DFT results

InAsS3 (space group Pnma), Si-on-As substitution, 1 in 8 / r²SCAN+D3(BJ) (remark: doubtful) / total spin magnetic moment of the cell 0.333 Bohr magnetons / maximum site-projected spin moment 0.037 Bohr magnetons
Mn2GeS4 (space group Fd-3m), neutral Ge antisite on the Mn site, 28-atom cell / LDA (remark: doubtful: the result may owe much to the strain of another method's geometry) / total spin magnetic moment of the cell 30.2 Bohr magnetons / maximum site-projected spin moment 3.884 Bohr magnetons
ordered RbCl0.75Br0.25 (space group I4/mmm), Ba-on-Rb substitution (next to 2 Br and 4 Cl), 1 in 16 / N12 (remark: doubtful) / total spin magnetic moment of the cell 0.000 Bohr magnetons / maximum site-projected spin moment 0.000 Bohr magnetons
monoclinic yttrium(III) oxide (space group C2/m), Sr-on-Y substitution (site 2 of 3), 1 in 12 / r²SCAN+rVV10 / total spin magnetic moment of the cell 1 Bohr magnetons / maximum site-projected spin moment 0.500 Bohr magnetons
cesium magnesium tribromide (space group P6_3/mmc), neutral Mg monovacancy, 30-atom cell / r²SCAN+D3(BJ) / total spin magnetic moment of the cell 2 Bohr magnetons / maximum site-projected spin moment 0.181 Bohr magnetons
Cs2CaI4 (space group I4/mmm), Se-on-I substitution (2-fold site), 1 in 20 / optB88-vdW / total spin magnetic moment of the cell 1 Bohr magnetons / maximum site-projected spin moment 0.889 Bohr magnetons
CsKZnSn (space group Amm2), neutral Cs monovacancy, 32-atom cell / r²SCAN+D3(BJ) / total spin magnetic moment of the cell 1 Bohr magnetons / maximum site-projected spin moment 0.081 Bohr magnetons
chalcopyrite cadmium tin arsenide, Mo-on-Sn substitution, 1 in 8 / GGA-PBEsol / total spin magnetic moment of the cell 1.926 Bohr magnetons / maximum site-projected spin moment 1.063 Bohr magnetons